Calculated properties

Q: What does LAK on r2SCAN geometries give for a Zn atom (bonded to 4 O; 3.21 Å from the defect) at an O vacancy (charge 0; the missing O was bonded to 1 Ga and 2 Zn; nearest metals Zn at 1.5 Å, Ga at 1.7 Å, Zn at 1.9 Å, Zn at 3.2 Å and Zn at 3.5 Å) in non-crystalline InGaZnO4 formed by cooling at 3 kelvin per picosecond (remark: such values missed their lab check; a learned potential made the glass)?
A: The quadrupole coupling C_Q of ⁶⁷Zn is -29.5 MHz.

Task: estimate the r²SCAN result for a Zn atom (bonded to 4 O; 3.68 Å from the defect) at interstitial H (charge -1; as H on metal; nearest metals Zn at 1.6 Å, Zn at 1.7 Å, Zn at 2.7 Å, Zn at 3.0 Å and Zn at 3.0 Å) in a-InGaZnO (In:Ga:Zn = 1:3:6) (remark: such values missed their lab check; a learned potential made the glass; usually not the lowest form at this charge).
Answer: quadrupole coupling C_Q of ⁶⁷Zn 21.1 MHz and field-gradient asymmetry η 0.56